First-principles data

Formula	Symmetry	Case	Method	Remark	Result
C₆H₁₈AlCl₃N₂	Pnma, no. 62	-	r2SCAN+D3(BJ)	-	electron effective mass m* 1.17 m₀
BeMnO₂	I4̄2d, no. 122	-	PBEsol	not the ground state; without LO-TO splitting	maximum zone-center phonon frequency (no LO-TO splitting) 674 cm⁻¹
Sr2IrO4	I4/mmm	-	LDA	-	density of states within about 0.2 eV of the Fermi energy 0.530 states/eV per atom
VIrGe	P4̄2m, no. 111	fixed TaIrGe cell	HSE06	-	calculated minimum vertical band gap 0.876 eV